1. YPdAuIn [F-43m], (110) surface, 7.2 Å film: r2SCAN density of states within about 0.2 eV of the Fermi level 0.440 states/eV per atom
2. (11-20) IrCo2 surface [P-6m2, #187], 7.8 Å film: PBEsol (remark: not the ground state) magnetic moment 1.25 μB/atom
3. InS [R-3m], sheet, 1 layer: r²SCAN+D3(BJ)-ATM+SOC cleavage energy 0.22 J/m2
4. TaCo [P63/mmc, #194], neutral antisite tantalum on the cobalt sublattice, 36-atom cell, Co-rich: HSE06 (remark: doubtful: it includes the strain energy of another functional's geometry) formation energy -0.28 eV
5. CsMnO6At [P312, #149], neutral cesium self-interstitial, 27-atom cell: HSE06 (remark: doubtful) calculated widest gap near the Fermi level 1.193 eV
6. Ni6GeTe2 [I4mm, #107]: PBEsol volume 14.1 Å³/atom
7. Zn6S5Se [C2, #5]: PET-OMat-S (machine-learned potential) volume 20.7 Å³/atom
8. La6Ga2NO [Fm-3m, #225], neutral gallium vacancy, 30-atom cell: HSE06 density of states within about 0.4 eV of the Fermi level 0.581 states/eV per atom